Computed values

Q: What does DFT-r2SCAN give for an H atom (neighbours Zn at 1.78 Å (which has 3 O), In at 1.83 Å (4 O), In at 2.32 Å (5 O); nearest O at 2.67 and 2.67 Å) at an O vacancy holding two H (charge +2; as one H on metal and a hydroxyl; the missing O was bonded to 3 In and 1 Zn; nearest metals In at 1.8 Å, Zn at 2.0 Å, In at 2.4 Å, In at 2.6 Å and Ga at 3.5 Å) in InGaZnO4 in the amorphous phase (remark: such values missed their lab check, which had only other elements; a learned potential made the glass; includes a lasting rearrangement of the glass)?
A: The NQCC C_Q for ²H is 0.047 MHz and the EFG asymmetry parameter η is 0.77.

Task: estimate the HSE06 on r²SCAN geometries result for an H atom (of a hydroxyl; nearest O at 0.978 and 2.03 Å; its O has Zn at 2.03 Å (which has 4 O), Ga at 2.08 Å (5 O), In at 2.51 Å (5 O)) at interstitial H (charge -1; as a hydroxyl; nearest metals Zn at 2.4 Å, Ga at 2.5 Å, Zn at 2.6 Å, In at 2.8 Å and In at 3.0 Å) in non-crystalline In–Ga–Zn oxide with [In]:[Ga]:[Zn] = 5:1:6 (remark: such values missed their lab check, which had only other elements; a learned potential made the glass; it may ionize in a larger cell; metals trap two of the electrons, and in HSE06 such forms are almost never as stable as charge +1).
Answer: NQCC C_Q for ²H 0.261 MHz and EFG asymmetry parameter η 0.03